First-principles data

monoclinic Ca$_{3}$Pd$_{4}$Sb$_{2}$ in C2/m by DFT-r2SCAN => nearest neighbours (Pd–Sb) 2.68 Å, nearest neighbours (Pd–Pd) 2.71 Å, nearest neighbours (Ca–Pd) 2.90 Å